First-principles data

Calculations on orthorhombic Au₂I₅Li₃ in C222₁ (gap: HSE06, wavelength: 589, thickness: 500) with r2SCAN+rVV10 with independent particles and HSE06's gap, at long wavelengths yield a static refractive index in the independent-particle approximation of 2.05 and a long-wavelength birefringence in the independent-particle approximation of 0.086.

Calculations on rhombohedral F₆Na₃Tl in R3 (gap: own, wavelength: 589, thickness: 500) with r2SCAN with independent particles and r2SCAN's gap, at long wavelengths yield a static refractive index in the independent-particle approximation of 1.49 and a long-wavelength birefringence in the independent-particle approximation of 0.007.

Calculations on elpasolite Cs₂F₆KLu (gap: HSE06, wavelength: 589, thickness: 500) with r2SCAN with independent particles and HSE06's gap, at long wavelengths yield a static refractive index in the independent-particle approximation of 1.46 and a long-wavelength birefringence in the independent-particle approximation of 0.000.

Calculations on alpha-PbO2-type O₂Sn (gap: HSE06, wavelength: 589, thickness: 500) with r2SCAN with independent particles and HSE06's gap, at long wavelengths yield a static refractive index in the independent-particle approximation of 1.96 and a long-wavelength birefringence in the independent-particle approximation of 0.036. As measured, O2Sn (P42/mnm) has a refractive index of 1.997 (at 589 nm). As measured, O2Sn (cassiterite, P42/mnm) has a size of the birefringence of 0.0973 (at 578 nm, 289 K).

Calculations on Li3AgS2 in Ibam (gap: HSE06, wavelength: 589, thickness: 500) with r2SCAN+rVV10 with independent particles and HSE06's gap, at long wavelengths yield a static refractive index in the independent-particle approximation of 2.18 and a long-wavelength birefringence in the independent-particle approximation of 0.014.

Calculations on monoclinic Ca₂N₃Ta in C2/m (gap: HSE06, wavelength: 589, thickness: 500) with r2SCAN with independent particles and HSE06's gap, at long wavelengths yield a static refractive index in the independent-particle approximation of 2.75 and a long-wavelength birefringence in the independent-particle approximation of 0.100.